Simulation summary

Task: estimate the r²SCAN result for Na2LaScSeS3 in Pm (on the lattice of Na2YScSeS3).
Answer: mean distance to the nearest neighbour 2.705 Å and mean distance from the La site to its 6 nearest neighbours 2.831 Å

Q: What does HSE give for Y2Sc2AlN5 in R3m, no. 160 (+2% uniaxial strain along [1-100], other dimensions held)?
A: The mean distance to the nearest neighbour is 2.274 Å, the shortest distance from Sc to its first shell of neighbours is 2.268 Å and the longest distance from Sc to its first shell of neighbours is 2.311 Å.

Q: What does r²SCAN give for Ta3Ni in Pm-3n, no. 223 (on the lattice of Ta3Pd)?
A: The mean distance to the nearest neighbour is 2.659 Å and the mean distance from the Ni site to its 12 nearest neighbours is 2.887 Å.

Task: estimate the r²SCAN result for Sr6SnS8 in Fm-3m (on the lattice of Ca6SnS8).
Answer: mean distance to the nearest neighbour 2.716 Å and mean distance from the Sr site to its 6 nearest neighbours 2.841 Å

Q: What does r²SCAN give for MgAl2SnO6 in R3 (+1.5% biaxial strain in the (0001) plane, other dimensions held)?
A: The mean distance to the nearest neighbour is 1.921 Å, the shortest distance from Mg to its first shell of neighbours is 2.065 Å and the longest distance from Mg to its first shell of neighbours is 2.165 Å.

Task: estimate the HSE result for Ag2Ga2TeSe3 in C2, no. 5 (on the lattice of Ag2Al2TeSe3).
Answer: mean distance to the nearest neighbour 2.505 Å and mean distance from the Ga site to its 4 nearest neighbours 2.473 Å

Q: What does r²SCAN give for Ta2HfC2Si in I4mm, no. 107 (on the lattice of Ta2NbC2Si)?
A: The mean distance to the nearest neighbour is 2.258 Å and the mean distance from the Hf site to its 5 nearest neighbours is 2.207 Å.

Q: What does r²SCAN give for In4Al2As3Sb3 in P3m1, no. 156 (on the lattice of In4Al2P3Sb3)?
A: The mean distance to the nearest neighbour is 2.594 Å and the mean distance from the As site to its 4 nearest neighbours is 2.606 Å.

Q: What does r²SCAN give for YNbO4 in I41/amd (+3% shear strain between [100] and [001])?
A: The mean distance to the nearest neighbour is 1.912 Å, the shortest distance from O to its first shell of neighbours is 1.832 Å and the longest distance from O to its first shell of neighbours is 1.853 Å.

Task: estimate the r²SCAN result for RhNiCu2 in Fm-3m, no. 225 (on the lattice of RhNiZn2).
Answer: mean distance to the nearest neighbour 2.532 Å and mean distance from the Cu site to its 8 nearest neighbours 2.532 Å

Task: estimate the HSE result for Rb2Ag2SeTe in P-6m2, no. 187 (-3% biaxial strain in the (10-10) plane, other dimensions held).
Answer: mean distance to the nearest neighbour 2.973 Å, shortest distance from Se to its first shell of neighbours 2.673 Å and longest distance from Se to its first shell of neighbours 2.700 Å

Q: What does r2SCAN+rVV10 give for Sn2WMoSe8 in P3m1, no. 156 (on the lattice of Sn2WMoS8)?
A: The mean distance to the nearest neighbour is 2.591 Å and the mean distance from the Se site to its 3 nearest neighbours is 2.592 Å.

Q: What does r²SCAN give for CuSnPTe in R3m, no. 160 (on the lattice of CuSnAsTe)?
A: The mean distance to the nearest neighbour is 2.438 Å and the mean distance from the P site to its first shell of neighbours is 2.248 Å.

Q: What does r2SCAN+D3(BJ) give for orthorhombic CuGeO3 in Pmma, no. 51 (-1.5% uniaxial strain along [010], other dimensions held) (remark: not the ground state)?
A: The mean distance to the nearest neighbour is 1.784 Å, the shortest distance from O to its first shell of neighbours is 1.742 Å and the longest distance from O to its first shell of neighbours is 1.923 Å.

Task: estimate the HSE result for B3 BeS (+2% biaxial strain in the (110) plane, other dimensions held).
Answer: mean distance to the nearest neighbour 2.120 Å, shortest distance from S to its first shell of neighbours 2.120 Å and longest distance from S to its first shell of neighbours 2.139 Å

Q: What does r²SCAN give for Nb7Pt in I4/mmm, no. 139 (on the lattice of V7Pt)?
A: The mean distance to the nearest neighbour is 2.579 Å and the mean distance from the Nb site to its first shell of neighbours is 2.725 Å.